Y2Zn15Ga2 in R-3m, (10-10) surface
functional: DFT-r2SCAN
surface energy: 1.18 J/m²

Ti<sub>4</sub>N<sub>5</sub> in I4/m, (100) surface plane
functional: DFT-r2SCAN
work function: 4.29 eV

KSc<sub>3</sub>Se<sub>4</sub> in R-3m, spin-orbit: if heavy
functional: isotropic Eliashberg theory in r2SCAN
superconducting temperature by isotropic Eliashberg theory: 4.4 K

CaRh3Ge7 in R-3c
functional: r2SCAN, from the optical spectrum
plasma energy of the free electrons: 2.78 eV